DFT results

crystal & space group & case & method & remark & result \\
\hline
Nb2CrMn & Fm-3m & - & SCAN+rVV10 & - & electronic DOS in a window of about ±0.2 eV centered on the Fermi energy 0.818 states/eV per atom; mean Fermi velocity ⟨v_F⟩ 4.152 10⁵ m/s \\
Mn4Ru3Al & Immm & - & MVS & - & net spin moment 1.63 μ_B/atom \\
P3Te2S2 & C2/m & - & DFT-PBEsol & - & mass density 4.409 g/cm^3; mean distance to the closest neighbouring atom 2.356 Å; cell parameter a 14.00 Å; length of lattice vector b 3.777 Å; cell parameter along the c axis 6.061 Å; β (conventional cell) 104.4 degrees \\
Sc5Co & C2/m & +1% isotropic strain within the (001) plane & DFT (r2SCAN) & - & first-shell Co bond distance (max.) 2.810 Å; strain perpendicular to the (001) plane -0.820 % \\
Ba4Bi2S & I4/mmm & - & hybrid DFT (HSE06) & - & cell parameter a 5.826 Å; cell parameter along the c axis 18.43 Å; mass density 5.305 g/cm^3; mean distance to the closest neighbouring atom 3.181 Å; shortest Bi–X distance (X in the first shell) 3.492 Å; first-shell Bi bond distance (max.) 4.201 Å \\
Cu2CrBr6 & R3 & - & rev-vdW-DF2 & - & atomic volume 25.2 Å^3/atom \\
MgGa2HfO6 & R3 & - & hybrid DFT (HSE06) & - & optical absorption threshold at 10 per micron 6.103 eV; reflectivity at 589 nm 9.842 %; refractive index at 589 nm 1.914; extinction coefficient at 589 nm 0.000; refractive index at 193 nm 2.337; extinction coefficient at 193 nm 0.201 \\
Cs2NaVClF5 & I4mm & - & DFT-PBEsol & - & maximum spin magnetic moment on a single atom 1.778 μB \\
ZrPt5Co2 & I4/mmm & - & SevenNet-l3i5 (machine-learned potential) & - & C44 93.31 GPa; Poisson's ratio (Hill) 0.348; v_L (polycrystal) 4.533 km s⁻¹; shear sound speed (polycrystalline) 2.188 km s⁻¹; elastic Debye temperature θ_D 297.0 K \\
PCl2 & P-1 & - & PET-OMAD-S+D3(BJ) (machine-learned potential) & - & E_f -0.64 eV atom⁻¹ \\
C12H12Br4CuN2 & P-1 & at 4 GPa & r²SCAN+D3(BJ) & - & first-shell Cu bond distance (max.) 2.446 Å; (V − V_0)/V_0 -14.70 % \\
V2Sn3S6Se4 & P3m1 & - & r²SCAN+D3(BJ) & doubtful: the cells may differ in a second way, such as a distortion that only some of them made, so their differences needn't come from the stated change & electronic DOS in a window of about ±0.4 eV centered on the Fermi energy 0.346 states/eV per atom \\
ScBN2 & C2/m & - & DFT-PBEsol & - & electronic DOS in a window of about ±0.2 eV centered on the Fermi energy 0.122 states/eV per atom \\
IrPtAg2Al4 & P4mm & +3% [100] uniaxial strain & hybrid DFT (HSE06) & - & atomic volume 15.3 Å^3/atom \\
ordered Si0.125Ge0.875 & P-4m2 & - & DFT (r2SCAN) & - & electron band mass 0.12 mₑ \\
HgZn3S4 & Amm2 & Ima2 order & DFT (LDA) & doubtful: it includes the strain energy of another functional's geometry & energy relative to the P-43m ordering 9.558 meV/atom \\